crystal, space group, case, method, result
BaAgAlH6 (barium silver aluminum hydride), F-43m, -, DFT-LDA, density of states within about 0.2 eV of the Fermi level 0.062 states/eV per atom
FeCaAs2O6, R3, -, CAM-B3LYP, calculated band gap 4.21 eV
Co-Cu-Al compound Co2CuAl3, P4/mmm, under biaxial strain of +1.5% in the (100) plane, DFT (PBEsol), volume 12.0 Å³/atom
C4H8N10S8, P-1, -, r2SCAN+D3(BJ), lowest optical phonon at the zone centre (negative if imaginary) 40.05 cm⁻¹
SrTa2O6 (strontium tantalum oxide), P4/mmm, under biaxial strain of +2% in the (001) plane, DFT (PBEsol), onset of strong absorption (10 per μm) 3.260 eV; reflectance at 589 nm 18.34 %; refractive index at 589 nm 2.498; extinction coefficient at 589 nm 0.000; refractive index at 193 nm 0.889; extinction coefficient at 193 nm 1.107
Ga3Al4P6As, R3m, +3.6% biaxial strain in the (0001) plane, r2SCAN meta-GGA, volume 21.9 Å³/atom
Ta2WB6 (tantalum tungsten boride), R-3m, uniaxially strained by +1% along [11-20], LAK, density of states within about 0.2 eV of the Fermi level 0.347 states/eV per atom
C10H10I4N2Pt, C2/m, -, rVV10, formation energy -0.21 eV/atom